Simulation summary

| Compound | Symmetry | Method | Result |
|---|---|---|---|
| PdCu7Zn4 | P-1 | DFT-r2SCAN | distance between nearest copper atoms 2.50 angstrom; closest Cu–Zn contact distance 2.55 angstrom; closest Pd–Zn contact distance 2.59 angstrom |
| C15H15NO4 | P-1 | r²SCAN+rVV10 | closest H–O contact distance 0.98 angstrom; closest C–H contact distance 1.08 angstrom; closest C–O contact distance 1.22 angstrom; closest C–N contact distance 1.32 angstrom; distance between nearest carbon atoms 1.33 angstrom |
| Sr2AgAu4Sn3 | P-4m2 | DFT-r2SCAN | closest Au–Sn contact distance 2.66 angstrom; closest Ag–Au contact distance 2.76 angstrom; closest Sr–Sn contact distance 3.59 angstrom |
| Lu3Pt | Pnma | DFT-r2SCAN | closest Lu–Pt contact distance 2.74 angstrom |
| Sr3Al2P4 | Pnnm | r²SCAN+rVV10 | closest Al–P contact distance 2.37 angstrom; closest Sr–P contact distance 3.00 angstrom |
| Pd6AuZn2 | P4_2/mnm | DFT-r2SCAN | closest Pd–Zn contact distance 2.68 angstrom; closest Pd–Au contact distance 2.73 angstrom |
| InTaO4 | Pbcn | DFT-r2SCAN | closest Ta–O contact distance 1.91 angstrom; closest In–O contact distance 2.11 angstrom |
| Ca3InAs3 | Pnma | r²SCAN+rVV10 | closest In–As contact distance 2.65 angstrom; closest Ca–As contact distance 2.90 angstrom |
| AgCu2MgO2(SeO4)2 | P1 | r²SCAN+U | closest Se–O contact distance 1.61 angstrom; closest Cu–O contact distance 1.79 angstrom; closest Mg–O contact distance 1.93 angstrom; closest Ag–O contact distance 2.25 angstrom |
| Mg2InSn2 | P4/mbm | DFT-r2SCAN | closest Mg–Sn contact distance 3.01 angstrom; distance between nearest indium atoms 3.19 angstrom |
| La2Ni12Cu5 | R-3m | DFT-r2SCAN | distance between nearest copper atoms 2.35 angstrom; closest Ni–Cu contact distance 2.38 angstrom; closest La–Ni contact distance 3.00 angstrom |
| Y2IrPdIn4 | Amm2 | DFT-r2SCAN | closest Ir–In contact distance 2.74 angstrom; closest Pd–In contact distance 2.75 angstrom; closest Y–Pd contact distance 2.97 angstrom; closest Y–Ir contact distance 3.00 angstrom |
| Sc2CuSb | Amm2 | DFT-r2SCAN | closest Cu–Sb contact distance 2.64 angstrom; closest Sc–Cu contact distance 2.72 angstrom |
| Ta4Ir5Al | Pmmm | DFT-r2SCAN | closest Ir–Al contact distance 2.73 angstrom; closest Ta–Ir contact distance 2.77 angstrom |
| CoNiAs2 | P-3m1 | DFT-r2SCAN | closest Co–As contact distance 2.39 angstrom; closest Ni–As contact distance 2.43 angstrom |
| Ca2YNi9 | R-3m | DFT-r2SCAN | distance between nearest nickel atoms 2.39 angstrom; closest Y–Ni contact distance 2.84 angstrom; closest Ca–Ni contact distance 2.87 angstrom |
| K6Si2OS6 | P2_1/c | r²SCAN+rVV10 | closest Si–O contact distance 1.63 angstrom; closest Si–S contact distance 2.12 angstrom; closest K–S contact distance 3.09 angstrom |
| WNi6Rh | I4/mmm | DFT-r2SCAN | distance between nearest nickel atoms 2.45 angstrom; closest Ni–Rh contact distance 2.57 angstrom; closest W–Ni contact distance 2.57 angstrom |
| Cs4Hf3Se14 | C2/c | r²SCAN+rVV10 | distance between nearest selenium atoms 2.39 angstrom; closest Hf–Se contact distance 2.55 angstrom; closest Cs–Se contact distance 3.52 angstrom |
| Sc6FeZn5 | Immm | DFT-r2SCAN | closest Sc–Fe contact distance 2.78 angstrom; closest Sc–Zn contact distance 2.83 angstrom |
| Sc5Tl6 | Immm | DFT-r2SCAN | closest Sc–Tl contact distance 3.02 angstrom |
| BaCrSeO6 | C2 | DFT-r2SCAN | closest Se–O contact distance 1.79 angstrom; closest Cr–O contact distance 1.83 angstrom; closest Ba–O contact distance 2.66 angstrom |
| C18H10F12I2N2 | P-1 | r²SCAN+rVV10 | closest C–H contact distance 1.08 angstrom; closest C–N contact distance 1.33 angstrom; closest C–F contact distance 1.34 angstrom; distance between nearest carbon atoms 1.35 angstrom; closest C–I contact distance 2.19 angstrom |
| AlPaGeO6 | P-31c | DFT-r2SCAN | closest Ge–O contact distance 1.89 angstrom; closest Al–O contact distance 1.90 angstrom; closest Pa–O contact distance 2.20 angstrom |
| MnPt15Cu4 | P4/mmm | DFT-r2SCAN | closest Pt–Cu contact distance 2.73 angstrom; distance between nearest platinum atoms 2.73 angstrom; closest Mn–Pt contact distance 2.74 angstrom |
| YScZr2 | Amm2 | DFT-r2SCAN | distance between nearest zirconium atoms 2.85 angstrom; closest Sc–Zr contact distance 3.17 angstrom; closest Y–Zr contact distance 3.24 angstrom |
| NdRh4B4 | P4_2/nmc | DFT-r2SCAN | distance between nearest boron atoms 1.81 angstrom; closest Rh–B contact distance 2.21 angstrom; closest Nd–Rh contact distance 2.99 angstrom |
| YIn | P4/mmm | DFT-r2SCAN | closest Y–In contact distance 3.29 angstrom |
| Cs2InGaS4 | Fddd | r²SCAN+rVV10 | closest Ga–S contact distance 2.30 angstrom; closest In–S contact distance 2.46 angstrom; closest Cs–S contact distance 3.66 angstrom |
| Sc4GaAlO | Cmcm | DFT-r2SCAN | closest Sc–O contact distance 2.12 angstrom; closest Sc–Ga contact distance 2.90 angstrom; closest Sc–Al contact distance 2.93 angstrom |
| TiV4 | P42/mnm | DFT-r2SCAN | distance between nearest vanadium atoms 2.38 angstrom; closest Ti–V contact distance 2.61 angstrom |
| C12H12ClNO2S3 | P-1 | r²SCAN+rVV10 | closest C–S contact distance 1.64 angstrom; closest C–Cl contact distance 1.73 angstrom |